Relaxed structures from a DFT study of Co on Ru's site at the coherent twin boundary on (10-11) in Ru (P63/mmc)

They can include metastable forms and reference structures, such as a clean host or a free molecule. Learned potentials proposed many of the starting structures, and made any amorphous part.

A guest at one site (CoRu251, net moment 1.5 μB), relaxed in r2SCAN:
252
Lattice="0 -9.7272 0 9.465 4.8636 0 0 0 37.0777" pbc="T T T"
Ru 0.001 -4.651 0.812
Ru 2.704 -4.651 0.807
Ru 5.408 -4.651 0.812
Ru 8.113 -4.65 0.809
Ru 1.352 0.213 0.808
Ru 4.056 0.213 0.808
Ru 6.76 0.214 0.809
Ru 1.353 -2.408 1.149
Ru 4.056 -2.408 1.149
Ru 6.76 -2.405 1.149
Ru 8.114 2.458 1.149
Ru 0 -7.27 1.151
Ru 2.704 -7.266 1.152
Ru 5.408 2.458 1.151
Ru 1.353 -5.775 2.857
Ru 4.055 -5.775 2.857
Ru 6.761 -5.774 2.856
Ru 0.001 -0.911 2.861
Ru 2.704 -0.91 2.856
Ru 5.407 -0.911 2.861
Ru 8.112 -0.911 2.856
Ru 1.353 -8.395 3.204
Ru 0.005 -3.538 3.211
Ru 2.704 -3.528 3.205
Ru 5.403 -3.538 3.211
Ru 8.113 -3.531 3.203
Ru 4.055 1.332 3.204
Ru 6.76 1.332 3.203
Ru 0.001 -6.908 4.926
Ru 2.704 -6.916 4.942
Ru 5.408 -6.908 4.926
Ru 1.355 -2.049 4.924
Ru 4.054 -2.049 4.924
Ru 6.762 -2.046 4.922
Ru 8.111 2.818 4.922
Ru 0 -9.528 5.248
Ru 6.762 -4.662 5.242
Ru 2.704 0.2 5.243
Ru 5.408 0.199 5.248
Ru 8.111 0.202 5.242
Ru 1.359 -4.67 5.254
Ru 4.049 -4.67 5.254
Ru 1.364 -8.035 6.932
Ru 5.41 -3.172 6.939
Ru 8.114 -3.171 6.943
Ru 4.045 1.692 6.932
Ru 6.76 1.692 6.943
Ru 9.463 1.692 6.939
Ru 2.704 -3.188 6.968
Ru 0.013 -5.745 7.332
Co 2.704 -5.737 7.312
Ru 5.396 -5.745 7.332
Ru 1.356 -0.89 7.329
Ru 4.053 -0.89 7.329
Ru 6.773 -0.884 7.329
Ru 8.1 3.979 7.329
Ru 0.002 -9.177 9.215
Ru 1.382 -6.928 9.191
Ru 4.027 -6.928 9.191
Ru 1.359 -4.306 9.223
Ru 4.049 -4.306 9.223
Ru 6.76 -4.32 9.218
Ru 2.704 -2.078 9.22
Ru 5.414 -2.073 9.215
Ru 8.115 -2.077 9.215
Ru 2.704 0.545 9.221
Ru 5.406 0.55 9.215
Ru 8.114 0.544 9.218
Ru 6.758 2.786 9.215
Ru 9.459 2.79 9.215
Ru 0.004 -5.755 11.095
Ru 5.405 -5.755 11.095
Ru 2.704 -5.737 11.097
Ru 1.348 -0.883 11.1
Ru 4.061 -0.883 11.1
Ru 6.758 -0.883 11.101
Ru 8.115 3.981 11.101
Ru 1.352 -8.028 11.475
Ru 0.004 -3.176 11.484
Ru 2.704 -3.166 11.495
Ru 5.405 -3.176 11.484
Ru 8.113 -3.167 11.489
Ru 4.057 1.699 11.475
Ru 6.761 1.697 11.489
Ru 0.001 -9.523 13.187
Ru 1.352 -4.66 13.191
Ru 4.057 -4.66 13.191
Ru 6.759 -4.659 13.187
Ru 2.704 0.212 13.183
Ru 5.407 0.205 13.187
Ru 8.114 0.205 13.187
Ru 0 -6.906 13.507
Ru 2.704 -6.904 13.507
Ru 5.408 -6.906 13.507
Ru 1.352 -2.041 13.511
Ru 4.057 -2.041 13.511
Ru 6.76 -2.041 13.51
Ru 8.114 2.822 13.51
Ru 1.352 -8.391 15.229
Ru 0.001 -3.528 15.231
Ru 2.704 -3.528 15.231
Ru 5.408 -3.528 15.231
Ru 8.112 -3.528 15.23
Ru 4.057 1.337 15.229
Ru 6.761 1.336 15.23
Ru 1.352 -5.77 15.577
Ru 4.056 -5.77 15.577
Ru 6.76 -5.77 15.576
Ru 0 -0.906 15.576
Ru 2.704 -0.906 15.575
Ru 5.408 -0.906 15.576
Ru 8.113 -0.907 15.576
Ru 0 -7.265 17.285
Ru 2.704 -7.265 17.285
Ru 1.352 -2.401 17.284
Ru 4.056 -2.401 17.284
Ru 6.761 -2.401 17.285
Ru 5.408 2.462 17.285
Ru 8.113 2.463 17.285
Ru 0 -4.646 17.626
Ru 2.704 -4.646 17.626
Ru 5.409 -4.646 17.626
Ru 8.113 -4.646 17.626
Ru 1.352 0.218 17.625
Ru 4.056 0.218 17.625
Ru 6.761 0.218 17.626
Ru 1.352 -6.137 19.34
Ru 4.057 -6.137 19.34
Ru 6.761 -6.136 19.34
Ru 0 -1.273 19.34
Ru 2.704 -1.272 19.34
Ru 5.409 -1.273 19.34
Ru 8.113 -1.273 19.34
Ru 0 -8.381 19.681
Ru 1.352 -3.517 19.681
Ru 4.056 -3.517 19.681
Ru 6.761 -3.517 19.681
Ru 2.704 1.346 19.681
Ru 5.409 1.346 19.681
Ru 8.113 1.346 19.681
Ru 0 -5.012 21.389
Ru 2.704 -5.013 21.389
Ru 5.408 -5.012 21.389
Ru 8.113 -5.012 21.389
Ru 1.352 -0.149 21.389
Ru 4.056 -0.149 21.389
Ru 6.761 -0.149 21.389
Ru 1.352 -7.255 21.736
Ru 4.056 -7.255 21.736
Ru 0 -2.391 21.736
Ru 2.704 -2.391 21.735
Ru 5.409 -2.391 21.736
Ru 8.113 -2.391 21.736
Ru 6.761 2.472 21.736
Ru 0 -8.741 23.457
Ru 1.352 -3.877 23.457
Ru 4.056 -3.877 23.457
Ru 6.761 -3.877 23.458
Ru 2.704 0.986 23.458
Ru 5.409 0.986 23.457
Ru 8.113 0.986 23.458
Ru 0 -6.124 23.778
Ru 2.704 -6.124 23.778
Ru 5.409 -6.124 23.778
Ru 1.352 -1.26 23.778
Ru 4.056 -1.26 23.778
Ru 6.761 -1.26 23.778
Ru 8.113 3.603 23.778
Ru 1.352 -7.614 25.478
Ru 4.056 -7.614 25.478
Ru 0 -2.751 25.478
Ru 2.704 -2.751 25.478
Ru 5.409 -2.751 25.478
Ru 8.113 -2.75 25.478
Ru 6.761 2.113 25.478
Ru 1.352 -5.036 25.869
Ru 4.056 -5.036 25.869
Ru 6.761 -5.036 25.869
Ru 0 -0.172 25.869
Ru 2.704 -0.172 25.869
Ru 5.408 -0.172 25.869
Ru 8.113 -0.172 25.869
Ru 1.352 -8.706 27.756
Ru 0 -6.466 27.756
Ru 2.704 -6.466 27.756
Ru 5.408 -6.466 27.756
Ru 0 -3.842 27.756
Ru 2.704 -3.842 27.756
Ru 5.409 -3.842 27.756
Ru 8.113 -3.842 27.756
Ru 1.352 -1.602 27.756
Ru 4.057 -1.602 27.756
Ru 6.761 -1.602 27.756
Ru 4.056 1.021 27.756
Ru 6.761 1.021 27.756
Ru 8.113 3.262 27.756
Ru 1.352 -5.037 29.643
Ru 4.056 -5.037 29.643
Ru 6.761 -5.037 29.644
Ru 0 -0.173 29.644
Ru 2.704 -0.173 29.644
Ru 5.409 -0.173 29.644
Ru 8.113 -0.173 29.644
Ru 1.352 -7.615 30.034
Ru 4.056 -7.615 30.034
Ru 0 -2.751 30.034
Ru 2.704 -2.752 30.035
Ru 5.409 -2.752 30.034
Ru 8.113 -2.752 30.034
Ru 6.761 2.112 30.034
Ru 0 -6.126 31.735
Ru 2.704 -6.126 31.735
Ru 5.409 -6.126 31.735
Ru 1.352 -1.262 31.734
Ru 4.056 -1.262 31.734
Ru 6.761 -1.262 31.734
Ru 8.113 3.602 31.734
Ru 0 -8.742 32.055
Ru 1.352 -3.879 32.055
Ru 4.056 -3.879 32.055
Ru 6.761 -3.879 32.055
Ru 2.704 0.984 32.055
Ru 5.409 0.985 32.055
Ru 8.113 0.984 32.055
Ru 1.352 -7.257 33.776
Ru 4.056 -7.257 33.776
Ru 0 -2.394 33.777
Ru 2.704 -2.394 33.777
Ru 5.409 -2.394 33.777
Ru 8.113 -2.394 33.777
Ru 6.761 2.47 33.777
Ru 0 -5.015 34.123
Ru 2.704 -5.015 34.123
Ru 5.409 -5.015 34.123
Ru 8.113 -5.015 34.123
Ru 1.352 -0.152 34.123
Ru 4.056 -0.152 34.123
Ru 6.761 -0.152 34.123
Ru 0 -8.384 35.832
Ru 1.352 -3.521 35.831
Ru 4.057 -3.521 35.831
Ru 6.761 -3.521 35.831
Ru 2.704 1.342 35.832
Ru 5.408 1.343 35.832
Ru 8.113 1.343 35.831
Ru 1.352 -6.14 36.172
Ru 4.057 -6.14 36.172
Ru 6.761 -6.14 36.173
Ru 0 -1.277 36.173
Ru 2.704 -1.277 36.173
Ru 5.408 -1.277 36.173
Ru 8.112 -1.276 36.173

A guest at one site (CoRu251, net moment 1.4 μB), relaxed in r2SCAN:
252
Lattice="0 -9.7272 0 9.465 4.8636 0 0 0 37.0777" pbc="T T T"
Ru 0.003 -4.649 0.806
Ru 2.701 -4.649 0.806
Ru 5.42 -4.648 0.805
Ru 8.126 -4.648 0.805
Co 1.352 0.215 0.805
Ru 4.043 0.215 0.805
Ru 6.749 0.215 0.805
Ru 1.352 -2.396 1.13
Ru 4.058 -2.403 1.147
Ru 6.762 -2.404 1.143
Ru 5.408 2.459 1.143
Ru 8.111 2.46 1.147
Ru 0.016 -7.274 1.15
Ru 2.688 -7.274 1.15
Ru 1.352 -5.774 2.849
Ru 4.055 -5.772 2.846
Ru 0.006 -0.902 2.841
Ru 2.698 -0.902 2.841
Ru 8.115 -0.909 2.846
Ru 6.759 -5.773 2.851
Ru 5.41 -0.91 2.851
Ru 1.352 -8.389 3.179
Ru 0.002 -3.529 3.197
Ru 2.702 -3.529 3.197
Ru 5.408 -3.531 3.197
Ru 8.114 -3.532 3.195
Ru 4.056 1.332 3.195
Ru 6.761 1.333 3.197
Ru 0.002 -6.909 4.915
Ru 2.703 -6.909 4.915
Ru 5.408 -6.909 4.916
Ru 1.352 -2.048 4.916
Ru 4.05 -2.037 4.907
Ru 6.761 -2.045 4.916
Ru 8.119 2.827 4.907
Ru 0.002 -9.524 5.236
Ru 1.352 -4.662 5.238
Ru 4.056 -4.662 5.232
Ru 6.76 -4.66 5.237
Ru 2.702 0.203 5.236
Ru 5.409 0.203 5.237
Ru 8.113 0.201 5.232
Ru 1.352 -8.038 6.934
Ru 0.001 -3.168 6.936
Ru 2.703 -3.168 6.936
Ru 5.408 -3.171 6.936
Ru 8.113 -3.17 6.934
Ru 4.056 1.693 6.934
Ru 6.762 1.692 6.936
Ru 0 -5.748 7.326
Ru 2.704 -5.748 7.326
Ru 5.408 -5.75 7.326
Ru 1.352 -0.884 7.33
Ru 4.056 -0.886 7.323
Ru 6.761 -0.886 7.326
Ru 8.113 3.978 7.323
Ru 0 -9.183 9.215
Ru 1.352 -6.942 9.212
Ru 4.056 -6.943 9.213
Ru 1.352 -4.319 9.211
Ru 4.057 -4.319 9.211
Ru 6.76 -4.319 9.212
Ru 2.705 -2.079 9.213
Ru 5.408 -2.079 9.213
Ru 8.113 -2.08 9.213
Ru 2.704 0.545 9.215
Ru 5.409 0.545 9.212
Ru 8.113 0.544 9.211
Ru 6.761 2.785 9.213
Ru 9.464 2.784 9.213
Ru 0 -5.749 11.1
Ru 2.704 -5.749 11.1
Ru 5.409 -5.749 11.1
Ru 1.352 -0.885 11.1
Ru 4.057 -0.885 11.1
Ru 6.761 -0.885 11.1
Ru 8.112 3.979 11.1
Ru 1.352 -8.034 11.49
Ru 0 -3.171 11.491
Ru 2.704 -3.171 11.491
Ru 5.408 -3.171 11.49
Ru 8.113 -3.17 11.491
Ru 4.057 1.694 11.491
Ru 6.761 1.693 11.49
Ru 0 -9.524 13.191
Ru 1.352 -4.661 13.191
Ru 4.056 -4.66 13.19
Ru 6.76 -4.661 13.191
Ru 2.704 0.203 13.191
Ru 5.409 0.203 13.191
Ru 8.113 0.203 13.19
Ru 0 -6.907 13.511
Ru 2.704 -6.907 13.511
Ru 5.409 -6.907 13.511
Ru 1.352 -2.044 13.511
Ru 4.056 -2.043 13.511
Ru 6.761 -2.044 13.511
Ru 8.113 2.82 13.511
Ru 1.352 -8.393 15.233
Ru 0 -3.529 15.233
Ru 2.704 -3.529 15.233
Ru 5.409 -3.529 15.233
Ru 8.113 -3.529 15.233
Ru 4.056 1.334 15.233
Ru 6.761 1.334 15.233
Ru 1.352 -5.772 15.58
Ru 4.056 -5.771 15.579
Ru 6.761 -5.771 15.58
Ru 0 -0.908 15.58
Ru 2.704 -0.908 15.58
Ru 5.409 -0.908 15.58
Ru 8.113 -0.908 15.579
Ru 0 -7.266 17.287
Ru 2.704 -7.266 17.287
Ru 1.352 -2.403 17.287
Ru 4.056 -2.403 17.287
Ru 6.761 -2.403 17.287
Ru 5.409 2.461 17.287
Ru 8.113 2.461 17.287
Ru 0 -4.647 17.628
Ru 2.704 -4.647 17.628
Ru 5.408 -4.647 17.628
Ru 8.113 -4.647 17.629
Ru 1.352 0.216 17.629
Ru 4.056 0.216 17.629
Ru 6.761 0.216 17.628
Ru 1.352 -6.137 19.343
Ru 4.056 -6.137 19.343
Ru 6.761 -6.137 19.343
Ru 0 -1.274 19.343
Ru 2.704 -1.274 19.343
Ru 5.409 -1.274 19.343
Ru 8.113 -1.274 19.343
Ru 0 -8.382 19.684
Ru 1.352 -3.518 19.684
Ru 4.056 -3.518 19.684
Ru 6.761 -3.518 19.684
Ru 2.704 1.345 19.684
Ru 5.409 1.345 19.684
Ru 8.113 1.345 19.684
Ru 0 -5.013 21.392
Ru 2.704 -5.013 21.392
Ru 5.409 -5.013 21.392
Ru 8.113 -5.013 21.392
Ru 1.352 -0.15 21.392
Ru 4.056 -0.15 21.392
Ru 6.761 -0.15 21.392
Ru 1.352 -7.255 21.739
Ru 4.056 -7.255 21.739
Ru 0 -2.392 21.738
Ru 2.704 -2.392 21.738
Ru 5.409 -2.392 21.739
Ru 8.113 -2.392 21.739
Ru 6.761 2.472 21.739
Ru 0 -8.741 23.46
Ru 1.352 -3.878 23.46
Ru 4.056 -3.878 23.46
Ru 6.761 -3.878 23.46
Ru 2.704 0.986 23.46
Ru 5.408 0.986 23.46
Ru 8.113 0.986 23.46
Ru 0 -6.124 23.781
Ru 2.704 -6.124 23.781
Ru 5.408 -6.124 23.781
Ru 1.352 -1.261 23.781
Ru 4.056 -1.261 23.781
Ru 6.761 -1.26 23.781
Ru 8.113 3.603 23.781
Ru 1.352 -7.614 25.481
Ru 4.056 -7.614 25.481
Ru 0 -2.751 25.481
Ru 2.704 -2.751 25.481
Ru 5.409 -2.75 25.481
Ru 8.113 -2.751 25.481
Ru 6.761 2.113 25.481
Ru 1.352 -5.035 25.872
Ru 4.056 -5.036 25.872
Ru 6.761 -5.036 25.871
Ru 0 -0.173 25.871
Ru 2.704 -0.173 25.871
Ru 5.409 -0.172 25.871
Ru 8.113 -0.173 25.872
Ru 1.352 -8.706 27.759
Ru 0 -6.465 27.76
Ru 2.704 -6.465 27.76
Ru 5.408 -6.466 27.759
Ru 0 -3.842 27.759
Ru 2.704 -3.842 27.759
Ru 5.409 -3.842 27.759
Ru 8.113 -3.842 27.759
Ru 1.352 -1.601 27.758
Ru 4.057 -1.602 27.758
Ru 6.761 -1.602 27.759
Ru 4.057 1.021 27.759
Ru 6.761 1.022 27.759
Ru 8.113 3.261 27.758
Ru 1.352 -5.036 29.647
Ru 4.056 -5.037 29.646
Ru 6.76 -5.036 29.646
Ru 0 -0.173 29.645
Ru 2.704 -0.173 29.645
Ru 5.41 -0.172 29.646
Ru 8.113 -0.173 29.646
Ru 1.352 -7.614 30.036
Ru 4.056 -7.614 30.036
Ru 0 -2.751 30.037
Ru 2.704 -2.751 30.037
Ru 5.409 -2.751 30.037
Ru 8.113 -2.751 30.036
Ru 6.761 2.112 30.037
Ru -0.001 -6.126 31.736
Ru 2.705 -6.126 31.736
Ru 5.408 -6.124 31.736
Ru 1.352 -1.257 31.739
Ru 4.056 -1.261 31.737
Ru 6.761 -1.26 31.736
Ru 8.113 3.602 31.737
Ru 0 -8.744 32.055
Ru 1.352 -3.874 32.059
Ru 4.056 -3.878 32.057
Ru 6.763 -3.878 32.059
Ru 2.704 0.983 32.055
Ru 5.406 0.985 32.059
Ru 8.113 0.986 32.057
Ru 1.352 -7.252 33.777
Ru 4.048 -7.262 33.785
Ru 2.706 -2.391 33.78
Ru 5.409 -2.391 33.778
Ru 8.121 -2.399 33.785
Ru 6.76 2.473 33.778
Ru 9.463 2.472 33.78
Ru 0.001 -5.013 34.124
Ru 2.704 -5.013 34.124
Ru 5.405 -5.015 34.124
Ru 8.112 -5.013 34.125
Ru 1.352 -0.151 34.125
Ru 6.764 -0.152 34.124
Ru 4.057 -0.149 34.125
Ru 0.008 -8.388 35.837
Ru 1.352 -3.517 35.831
Ru 4.055 -3.516 35.829
Ru 6.76 -3.518 35.829
Ru 2.697 1.339 35.837
Ru 5.409 1.346 35.829
Ru 8.114 1.347 35.829
Ru 1.352 -6.141 36.168
Ru 4.059 -6.135 36.174
Ru 6.762 -6.136 36.169
Ru 0.016 -1.275 36.181
Ru 2.688 -1.275 36.181
Ru 5.407 -1.272 36.169
Ru 8.11 -1.271 36.174
